Simulation summary

the aqueous cleavage of the B-O bond of B(OH)2-OPO(OH)2 (a cluster model of borophosphosilicate glass) by acid hydrolysis with H3O⁺, 3 further explicit waters, etchant at 1 mol/L, associative path by ωB97M-V/C-PCM//B3LYP-D4 (remark: this method missed its lab check; in ωB97M-V/SMD it lies below a neighboring minimum, so is no barrier from that side; probably too high, as the hydronium must stay beside the bond) -> Gibbs free energy change from the isolated reactants to the second transition state (hydrogen transfer) at 25 °C 47.2 kJ mol⁻¹
aqueous-phase indium–phosphorus bond oxidation of In(OH)2(H2O)-PH2 (a model cluster for InP) with H2O2 as the oxidizing agent and H3O⁺ present, +3 explicit H2O, [preassociated etchant] = 1 M, stepwise oxidation by ωB97M-V/C-PCM//B3LYP-D4 (remark: this method missed its lab check; no saddle was found, so a constrained structure stands in for it; includes the metal's uptake of water; the metal may hold too few waters) -> ΔG of TS2 vs. separated reactants (In–O formation, 25 °C) -332.1 kJ mol⁻¹
wet-etch reaction in which liquid water breaks the Si-Si bond of silicon modeled as a SiH2(OH)-SiF3 cluster, microsolvated by 3 additional waters, in pure water, associative channel by r2SCAN-D4/SMD//B3LYP-D4 (remark: this method missed its lab check; in ωB97M-V/SMD it lies below a neighboring minimum, so is no barrier from that side) -> Gibbs free energy change from the isolated reactants to the second transition state (hydrogen transfer) at 25 °C 36.9 kJ mol⁻¹, Gibbs energy of the third transition state relative to the separated reactants (Si-Si breaks, 25 °C) 55.0 kJ/mol, ΔG_TS4 relative to the sum of the isolated reactants (transfer of 2 H, T = 25 °C) 15.3 kJ mol⁻¹
hydrolysis of the Ga–P bond in the GaP cluster model Ga(OH)2(H2O)-PH2 by H2O in aqueous solution, hydrolysis in pure water, 4 additional explicit water molecules by LC-ωPBE-D3(BJ)/SMD//B3LYP-D4 (remark: this method missed its lab check; in ωB97M-V/SMD it lies below a neighboring minimum, so is no barrier from that side; includes the metal's uptake of water; the metal may hold too few waters) -> ΔG_TS2 relative to the free reactants (Ga-P breaking, T = 25 °C) 3.1 kJ mol⁻¹
splitting of the Si–H bond of the silicon-mimicking cluster SiH(SiH3)2-H by a water molecule with HF assisting in aqueous media, 3 extra explicit H2O, [etchant] = 1 M, associative pathway by ωB97M-V/SMD//B3LYP-D4 (remark: this method missed its lab check; in ωB97M-V/SMD it lies below a neighboring minimum, so is no barrier from that side) -> ΔG_TS2 (Si-H breaking + H transfer, T = 25 °C, relative to the free reactants) 122.1 kJ mol⁻¹
aqueous silicon nitride etch step in which water breaks the Si-N bond of the model cluster Si(NHSiH3)2(OH)-NHSiH3 with the help of ethylene diamine, 3 extra explicit H2O, [etchant] = 1 M, associative pathway by LC-ωPBE-D3(BJ)/SMD//B3LYP-D4 (remark: this method missed its lab check; in ωB97M-V/SMD it lies below a neighboring minimum, so is no barrier from that side) -> Gibbs free energy change from the isolated reactants to the second transition state (hydrogen transfer) at 25 °C 54.3 kJ mol⁻¹, ΔG‡ of TS4 (Si–N bond scission) measured from the separated reactants at 25 °C 32.7 kJ mol⁻¹
Hf(OH)3-NHHf(OH)3 + HF reaction in water (Hf–N cleavage, cluster model of an oxidized Hf nitride surface), 3 additional explicit water molecules, 1 M etchant, pathway in which the metal first binds the incoming group by ωB97M-V/C-PCM//B3LYP-D4 (remark: this method missed its lab check; no saddle was found, so a constrained structure stands in for it; includes the metal's uptake of water; the metal may hold too few waters; forms with a further bridge, which can be much lower, were left out) -> ΔG_TS2 relative to the free reactants (Hf-N breaking, T = 25 °C) -166.9 kJ mol⁻¹
Si–N scission of a water-solvated silicon nitride cluster (SiF3-NHSiH3) by HF in combination with the H3O⁺ cation, 3 more waters included explicitly, 1 mol dm⁻³ etchant with its components already associated, proceeds associatively by ωB97M-V/SMD//B3LYP-D4 (remark: this method missed its lab check; in ωB97M-V/SMD it lies below a neighboring minimum, so is no barrier from that side) -> Gibbs free energy change from the isolated reactants to the second transition state (hydrogen transfer) at 25 °C 17.3 kJ mol⁻¹
the aqueous oxidation of the Ge-H bond of GeH(SiH3)F-H (a cluster model of SiGe) by H2O2, 3 further explicit waters, etchant at 1 mol/L, multistep oxidation by ωB97M-V/SMD//B3LYP-D4 (remark: this method missed its lab check; probably too high, as this functional overestimates saddles with a long O-O bond) -> ΔG‡ of TS2 measured from the separated reactants at 25 °C (H–O formation with Ge–H and O–O scission) 140.9 kJ mol⁻¹
aqueous cleavage of the Ge-S bond of Ge(OH)3-SGeH3 (a cluster model of sulfur-passivated germanium) by HCl, 3 more waters included explicitly, 1 mol dm⁻³ etchant with its components already associated, proceeds associatively by PBE0-D3(BJ)/SMD//B3LYP-D4 (remark: this method missed its lab check; in ωB97M-V/SMD it lies below a neighboring minimum, so is no barrier from that side) -> ΔG_TS2 relative to the free reactants (Ge-S breaking, T = 25 °C) 73.4 kJ mol⁻¹
H2SO4-mediated Sn–O bond scission in the SnO2 model cluster Sn(OH)3-OSn(OH)3 in water, 3 additional explicit water molecules, 1 M preassociated etchant, incoming ligand binds to the metal first by ωB97M-V/SMD//B3LYP-D4 (remark: this method missed its lab check; in ωB97M-V/SMD it lies below a neighboring minimum, so is no barrier from that side; includes the metal's uptake of water; the metal may hold too few waters; forms with a further bridge, which can be much lower, were left out) -> Gibbs free energy change from the isolated reactants to the second transition state (hydrogen transfer) at 25 °C -97.3 kJ mol⁻¹
aqueous cleavage of the Si-N bond of SiCl(OH)2-NHSiH3 (a cluster model of nitride with leftover Cl) by water, microsolvated by 3 additional waters, in pure water, associative channel by ωB97M-V/SMD//B3LYP-D4 (remark: this method missed its lab check; in ωB97M-V/SMD it lies below a neighboring minimum, so is no barrier from that side) -> Gibbs free energy change from the isolated reactants to the second transition state (hydrogen transfer) at 25 °C 48.8 kJ mol⁻¹, G(TS3, H transfer) − G(isolated reactants) at 25 °C 54.9 kJ mol⁻¹
rupture of the B–O bond of B(OH)2-OSi(OH)3 (a molecular model of borosilicate glass) by the H2F3⁻ anion in water, 3 extra explicit H2O, [etchant] = 1 M, associative pathway by ωB97M-V/SMD//B3LYP-D4 (remark: this method missed its lab check; in ωB97M-V/SMD it lies below a neighboring minimum, so is no barrier from that side) -> Gibbs free energy change from the isolated reactants to the second transition state (hydrogen transfer) at 25 °C 18.8 kJ mol⁻¹
splitting of the Si–O linkage of Si(NHSiH3)2(OH)-OSiH3 (a molecular model of silicon oxynitride) by a molecule of HF in aqueous media, 3 extra explicit H2O, [etchant] = 1 M, associative pathway by r2SCAN-D4/SMD//B3LYP-D4 (remark: this method missed its lab check; in ωB97M-V/SMD it lies below a neighboring minimum, so is no barrier from that side) -> Gibbs free energy change from the isolated reactants to the second transition state (hydrogen transfer) at 25 °C 33.5 kJ mol⁻¹
the aqueous cleavage of the Si-Si bond of Si(OH)-Si at a corner of a ten-atom cage cut from silicon and capped with H, as on a (111) face (a cluster model of silicon) by HF2⁻, 3 further explicit waters, etchant at 1 mol/L, associative path by LC-ωPBE-D3(BJ)/SMD//B3LYP-D4 (remark: this method missed its lab check; no saddle was found, so a constrained structure stands in for it) -> free-energy change at 25 °C on going from the separated reactants to the second transition state (in which Si–Si breaks and H is transferred) 92.0 kJ mol⁻¹
the aqueous cleavage of the Si-N bond of SiCl(OH)2-NHSiH3 (a cluster model of nitride with leftover Cl) by HF, 3 further explicit waters, etchant at 1 mol/L, associative path by r2SCAN-D4/SMD//B3LYP-D4 (remark: this method missed its lab check; in ωB97M-V/SMD it lies below a neighboring minimum, so is no barrier from that side) -> Gibbs free energy change from the isolated reactants to the second transition state (hydrogen transfer) at 25 °C 1.8 kJ mol⁻¹